formula  case  functional  remark  adsorption energy (negative if bound) [eV]
Zn(C<sub>2</sub>H<sub>5</sub>)<sub>2</sub>(ad) on a Ru(0001) slab preloaded with 2.5 acac ligands per nm²  1.59 nm² cell, acac: acetylacetonate  optB88-vdW//rev-vdW-DF2  the same calculation in rev-vdW-DF2 missed its lab check on clean surfaces; an adsorbed state may be short-lived; only a state on top of the layer, and a chemisorbed one may have been missed  -0.79